crystal & space group & functional & remark & result \\
\hline
MnFe$_6$ & C2/m, No. 12 & HSE06 & not the ground state & DOS within ~0.2 eV of E$_F$ 0.466 states/eV per atom; near-E$_F$ spin polarization -57.29 %; largest atomic spin magnetic moment 3.404 μB \\
Ba$_2$In & P$\bar{6}$2m, No. 189 & r²SCAN & - & formation energy -0.41 eV per atom \\